DFT results

1. amorphous indium gallium oxide with an atomic In:Ga ratio of 1:1, O atom (bonded to 2 In and 2 Ga; 2.23 Å from the defect) at an O vacancy (charge +2; the missing O was bonded to 1 In and 2 Ga; nearest metals In at 2.2 Å, Ga at 2.4 Å, Ga at 2.8 Å, In at 2.9 Å and In at 3.4 Å): r²SCAN (remark: such values missed their lab check; a learned potential made the glass; includes a lasting rearrangement of the glass) quadrupole coupling C_Q of ¹⁷O -2.63 MHz, field-gradient asymmetry η 0.77
2. gas-phase abstraction Ir(EtCp)(CO)2 + Cl → Ir(cyclo[C(CH2CH2)CHCHCHCH])(CO)2 + HCl: ωB97X-D3(BJ) activation entropy at 298 K and 1 bar (from separated reactants, doublet path) -120.2 J/(mol K), zero-point contribution to the activation enthalpy (from separated reactants, doublet path) -19.5 kJ/mol
3. formation of 2 NH$_{2}$* from N$_{2}$H$_{4}$* on Mo(110) at a precoverage of 4.5 N(CH$_{3}$)$_{2}$ nm⁻², periodic surface cell of 1.12 square nanometres: r2SCAN+rVV10//rev-vdW-DF2 (remark: not checked against measurements; the layer rearranges into a higher form than its reference, and a lower one may exist) reaction energy (each species adsorbed separately) -3.08 eV
4. NbAl3 in I4/mmm, K migration by the vacancy mechanism, on Al's site, paired with a vacancy of Al: RPBE on r2SCAN geometries (remark: the same calculation in r2SCAN missed its lab check; an upper bound) activation energy of diffusion at a fixed vacancy concentration 1.48 eV